{"compound": "monoclinic InGaO₃", "system": "(001) in-plane biaxial strain of +3%", "method": "DFT (PBEsol)", "d_max from O to its first coordination shell [Å]": 1.903, "perpendicular strain ε⊥ along the (001) normal [%]": -1.904}
{"compound": "TiO₂(B)", "system": "(001) in-plane biaxial strain of +0.8%", "method": "DFT (PBE)", "d_max from O to its first coordination shell [Å]": 2.156, "perpendicular strain ε⊥ along the (001) normal [%]": -0.665}
{"compound": "Si₂CO₆", "space_group": "C2, No. 5", "system": "uniaxially strained by -1% along [010]", "method": "DFT (PBE)", "d_max from O to its first coordination shell [Å]": 1.622, "average strain perpendicular to the loading direction [%]": 0.254}
{"compound": "TiWO5", "space_group": "Pmn21", "method": "DFT (PBE)", "d_max from O to its first coordination shell [Å]": 2.009}
{"compound": "ZnSiO₃", "space_group": "Imm2, No. 44", "method": "DFT (PBEsol)", "d_max from O to its first coordination shell [Å]": 2.029}
{"compound": "Nb₃MoO₈", "space_group": "C222, No. 21", "method": "DFT (PBEsol)", "d_max from O to its first coordination shell [Å]": 2.171}
{"compound": "beta-GaAlO₃", "system": "uniaxially strained by +0.8% along [100]", "method": "DFT (PBEsol)", "d_max from O to its first coordination shell [Å]": 2.064, "average strain perpendicular to the loading direction [%]": -0.230}
{"compound": "Na6SnWO8", "space_group": "P2", "system": "+2.4% biaxial strain in the (001) plane", "method": "DFT (PBEsol)", "d_max from O to its first coordination shell [Å]": 2.430, "perpendicular strain ε⊥ along the (001) normal [%]": -0.751}
{"compound": "AgCu₇O₄", "space_group": "C2/m, No. 12", "system": "(001) in-plane biaxial strain of +3%", "method": "DFT (PBEsol)", "d_max from O to its first coordination shell [Å]": 1.857, "perpendicular strain ε⊥ along the (001) normal [%]": -4.997}
{"compound": "wolframite-type MgWO₄", "system": "(010) in-plane biaxial strain of -2%", "method": "r2SCAN meta-GGA", "d_max from O to its first coordination shell [Å]": 2.134, "perpendicular strain ε⊥ along the (010) normal [%]": 1.797}
{"compound": "ordered Hf₀.₅Ti₀.₅O₂", "space_group": "Pmmm, No. 47", "method": "r2SCAN meta-GGA", "d_max from O to its first coordination shell [Å]": 2.084}
{"compound": "Ta₂O₅", "space_group": "Cm, No. 8", "system": "strained +1.5% in shear between [100] and [010]", "method": "r2SCAN meta-GGA", "remark": "doubtful: the result may have an error that comes from the set-up or the analysis", "d_max from O to its first coordination shell [Å]": 2.445}
{"compound": "Li4RuIrO6", "space_group": "C2", "system": "+1.6% biaxial strain in the (010) plane", "method": "DFT (PBE)", "d_max from O to its first coordination shell [Å]": 2.250, "perpendicular strain ε⊥ along the (010) normal [%]": -0.984}
{"compound": "MoCrO₄", "space_group": "Cmm2, No. 35", "system": "uniaxially strained by -1% along [100]", "method": "DFT (PBE)", "d_max from O to its first coordination shell [Å]": 2.012, "average strain perpendicular to the loading direction [%]": 0.242}
{"compound": "GeZr₂O₆", "space_group": "C2, No. 5", "system": "uniaxially strained by +0.5% along [001]", "method": "DFT (PBE)", "d_max from O to its first coordination shell [Å]": 1.969}
{"compound": "CdMnGeO₄", "space_group": "Imma, No. 74", "system": "(001) in-plane biaxial strain of +1.2%", "method": "DFT (PBEsol)", "d_max from O to its first coordination shell [Å]": 2.279, "perpendicular strain ε⊥ along the (001) normal [%]": -1.287}